Calculated properties

compound  case  theory  remark  result
freestanding (101)-oriented ZrO₂ thin film 7 cation layers thick, cut from the ferroelectric orthorhombic Pca2_1 phase  polar axis c, bare  r2SCAN+rVV10  not checked against measurements; it may have no barrier to the lower form; only metastable  mean cation–O bond length for 2-coordinate O on the positively polarized surface 2.02 Å; average q_Bader of O bound to 2 cations (P+ face) -1.28 e; mean cation–O bond length for 3-coordinate O on the positively polarized surface 2.15 Å; average q_Bader of O bound to 3 cations (P+ face) -1.32 e
substrate-free HfO₂ film 8 cation layers thick, cut parallel to the (010) plane of the non-polar Pbcn crystal  indexed on a 4.9 × 5.7 × 5.2 Å cell, bare  r2SCAN+rVV10  not checked against measurements  ⟨dM–O⟩ for surface μ_2-O 2.01 Å; average q_Bader of surface O bound to 2 cations -1.28 e; ⟨dM–O⟩ for surface μ_3-O 2.07 Å; average q_Bader of surface O bound to 3 cations -1.31 e
freestanding (001)-oriented Hf₀.₅Zr₀.₅O₂ thin film 8 cation layers thick, cut from the ferroelectric orthorhombic Pca2_1 phase  polar axis c, Hf and Zr in alternate planes, in-plane lattice relaxed, with areas as cut, bare, faces named by its polarization as cut  r2SCAN+rVV10  not checked against measurements; the film left that phase as it relaxed, and what it became depends on the search  mean cation–O bond length for 2-coordinate O on the positively polarized surface 1.98 Å; average q_Bader of O bound to 2 cations (P+ face) -1.24 e; mean cation–O bond length for 4-coordinate O on the positively polarized surface 2.22 Å; average q_Bader of O bound to 4 cations (P+ face) -1.37 e